{"formula": "bilayer of GaSe-type Ga2SSe (S-Ga-Ga-Se from the bottom) on H-MoTe2 with its upper layer shifted 7/12 of the cell's long diagonal from AbA AccA stacking", "case": "sites lettered from the bottom, anions in capitals, strained to a common lattice, AbA BaaB is at 1/3", "xc": "r2SCAN+rVV10", "remark": "not checked against measurements", "energy relative to AbA BaaB stacking [meV per unit cell]": 17.07, "interlayer distance between facing atomic planes [Å]": 3.485, "electrostatic potential step Δφ across the slab (vacuum above minus below) [mV]": 251.8}